Compound, Symmetry, Case, Functional, Calculated band gap [eV], experimental value
orthorhombic O3Sb2, Pccn, no spin, r²SCAN+rVV10, 2.30, "O3Sb2 (orthorhombic, Pccn): optical gap = 3.3 eV"
hexagonal Mn5P2Se2, P6_3mc, -, r²SCAN+rVV10, 0.15, -
tetragonal intermetallic GdAu5Cd, I-4m2, -, DFT-r2SCAN, 0.00, -
monoclinic AsFeMn3Se3, Cm, -, DFT-HSE06, 1.68, -
rhombohedral lead cadmium selenide PbCdSe2, R-3m, -, DFT-HSE06, 0.92, -
monoclinic BrNbS, P2_1/m, -, DFT-HSE06, 0.00, -
CoO, P63/mmc, -, HSE06+D3, 3.69, -
Co2VSn, Fm-3m, -, DFT-PBEsol, 0.00, -
K2PdBrF3, Pma2, -, GW (G0W0 from HSE06), 5.33, -
tetragonal LaNO2Ti, I4/mcm, -, r²SCAN+rVV10, 1.17, -
hexagonal sodium silver niobium oxide Na2AgNbO2, P-6m2, -, DFT-r2SCAN, 0.00, -
hexagonal yttrium nickel telluride Y6NiTe2, P-62m, -, DFT-PBE, 0.00, -
monoclinic Bi3LuO4Se2, Cm, -, HSE06+D3, 1.29, -
orthorhombic tungsten osmium boride WOsB8, Pmma, -, DFT-PBE, 0.00, -
monoclinic sodium mercury sulfide Na2HgS2, C2/m, -, DFT-r2SCAN, 2.68, -
cubic Cs3Sb, -, -, DFT-HSE06, 1.49, band gap = 1.6 eV (DO3)
tetragonal potassium barium tantalum sulfide KBaTaS4, I-4, -, DFT-HSE06, 3.13, -
tetragonal mercury indium aluminum telluride HgInAlTe4, I-4, -, DFT-HSE06, 1.74, -
rhombohedral As3ClSr2Y2, R-3m, -, r²SCAN+rVV10, 0.29, -
perovskite FKO2Ti, -, -, DFT-HSE06, 2.43, -
hexagonal intermetallic CsCaBi, P-62m, -, HSEsol, 0.00, -
cubic AsCl3Sr3, Pm-3m, -, HSEsol, 2.30, -
monoclinic magnesium beryllium oxide MgBe2O3, Cc, -, DFT-HSE06, 7.21, -
Ca2MgTeO6, P21/c, -, DFT-HSE06, 5.19, -
cubic intermetallic TiNi4Cd, F-43m, -, DFT-r2SCAN, 0.00, -
monoclinic Bi2BrRhS4, C2/m, -, r²SCAN+D3, 0.79, -
LaTh2O4N, R3m, -, DFT-HSE06, 4.13, -
rhombohedral lithium tantalum fluoride LiTaF6, R-3, -, r²SCAN0, 10.01, -
monoclinic I2P4S3, P2_1/m, -, r²SCAN+D4, 1.75, -
triclinic BCu2I5, P1, no spin, HSE06+D3, 3.06, -
orthorhombic AgInLa2S2Se3, Cmc2_1, -, DFT-HSE06, 0.99, -
monoclinic potassium titanium tantalum oxide KTiTaO5, C2/m, -, DFT-r2SCAN, 3.56, -